DFT results

When O<sub>8</sub>SiTiZr<sub>2</sub> (Cmm2) is calculated with r2SCAN meta-GGA, the directionally averaged hole effective mass (harmonic mean) is 2.335 m_e.
We ran DFT (PBE) on TiTa3NbC5 (Imm2) (+1.5% uniaxial strain along [001]) and found that its largest Ta–ligand distance in the first coordination shell is 2.253 Å and its mean transverse strain ε<sub>trans</sub> is -0.337 %.
When LaO<sub>3</sub>Sc (R3c) is calculated with DFT (PBE), the ρ is 5.609 g cm⁻³, the ⟨d<sub>NN</sub>⟩ is 2.149 Å, the unit-cell edge length a is 5.787 Å, the lattice parameter c is 14.20 Å and the mean distance between the lanthanum site and the 6 closest atoms is 2.511 Å. In the lab, LaO3Sc (perovskite, Pnma) shows a density of 5.786 g/cm³ (from unit-cell volume).
When Cs4BiTaF12 (P-3m1) (-3% uniaxial strain along [1-100]) is calculated with SevenNet-0+D3(BJ) (machine-learned potential), the E(ε) − E(0) is 1.149 meV per atom and the stress along the uniaxial loading direction (positive for tension) is -0.554 GPa.